Computed values

Task: estimate the r2SCAN+rVV10 result for the reaction MoCl5 → MoCl4* + Cl* (dissociative adsorption) on clean Au(111) (1.16 nm² surface cell).
Answer: net Bader charge of the reacting Au atom at the saddle point -0.20 e, net Bader charge of the reacting Mo atom at the saddle point 1.67 e and net Bader charge of the reacting Cl atom at the saddle point -0.43 e